{"compound": "B8HfV3", "space_group": "P6/mmm, #191", "method": "LDA+SOC", "density of states within about 0.4 eV of the Fermi level [states/eV per atom]": 0.356}
{"compound": "YLaInSn", "space_group": "F-43m", "method": "LDA (VWN)", "density of states within about 0.2 eV of the Fermi level [states/eV per atom]": 0.860, "mean Fermi velocity [10⁵ m/s]": 4.016}